{"formula": "S at the Σ5 (310)[001] symmetric tilt grain boundary in fcc Cu", "case": "most stable interstitial site that displaces no host atom, one solute atom per 0.81 nm²", "xc": "r2SCAN meta-GGA", "remark": "this method missed its lab check", "segregation energy from a substitutional site in bulk Cu (negative if bound) [eV]": -0.65}